Calculated properties

Task: estimate the DFT (PBE) result for monoclinic AlGaIn4N6 [No. 8] (+2% uniaxial strain along [001]) (remark: doubtful: it includes the strain energy of another functional's geometry).
Answer: energy relative to the unstrained structure -0.237 meV per atom

Q: What does PBE+D3 give for tetragonal SnSiC2 [No. 115] (+1.5% biaxial strain in the (110) plane) (remark: doubtful)?
A: The energy relative to the unstrained structure is 5.500 meV per atom and the average of the two in-plane principal stresses (tension taken as positive) is 4.429 GPa.

Q: What does PET-OMAD-S (machine-learned potential) give for scheelite SrWO4 [I41/a] (-3% biaxial strain in the (001) plane)?
A: The energy relative to the unstrained structure is 12.77 meV per atom and the average of the two in-plane principal stresses (tension taken as positive) is -4.984 GPa.

Q: What does PET-MAD-S 1.6 (machine-learned potential) give for TaMoC2 [P4/mmm] (+1% uniaxial strain along [110])?
A: The energy relative to the unstrained structure is 1.740 meV per atom and the uniaxial stress σ (positive in tension) is 5.294 GPa.